Simulation summary

Within GGA-PBE, Cr3Si-type Mo3Si is found to have an E_form of -0.32 eV atom⁻¹. In experiments on it, the formation enthalpy is -27.82 kcal/mol (298 K).

Si6CSn2Ge3 (Cm, no. 8) was studied in SevenNet-0 (machine-learned potential), where its E_form equals 0.21 eV atom⁻¹.

the gold indium antimonide Au2InSb (P21/m, no. 11) was studied in GGA-PBE, where its E_form equals -0.13 eV atom⁻¹.

the Zn-In-Al compound ZnInAl3 (P-1, no. 2) was studied in GGA-PBEsol, where its E_form equals 0.11 eV atom⁻¹.

Within WC, CdGeN2 (P3m1) (remark: doubtful: it includes the strain energy of another functional's geometry) is found to have an E_form of 0.12 eV atom⁻¹.

the titanium vanadium silicide TiVSi4 (P2/c, no. 13) was studied in GGA-PBE (remark: doubtful: it includes the strain energy of another functional's geometry), where its E_form equals -0.49 eV atom⁻¹.

An ultrathin sheet of As2Se3 (P21/c, no. 14) (1L) was studied in SevenNet-0+D3(BJ) (machine-learned potential) (remark: doubtful: it relaxed to a cell whose proportions differ from the given one's by over 8%), where its E_form equals 0.00 eV atom⁻¹.

Within GGA-PBEsol, ordered Pb2SnSe2Te0.5S0.5 (Amm2, no. 38) is found to have an E_form of -0.45 eV atom⁻¹.

CdInGaSe4 (I-4) was studied in GGA-PBEsol, where its E_form equals -0.56 eV atom⁻¹.

Within GGA-PBEsol, the strontium indium nitride Sr3InN3 (P63/m, no. 176) is found to have an E_form of -0.55 eV atom⁻¹.

Within PBE+D3, an ultrathin sheet of aluminum chloride AlCl3 (C2/m, no. 12) (1L) (remark: doubtful: it includes the strain energy of another functional's geometry) is found to have an E_form of -1.59 eV atom⁻¹.

Within PET-OMAD-S (machine-learned potential), chalcopyrite In0.5Ga0.5Sb is found to have an E_form of -0.10 eV atom⁻¹.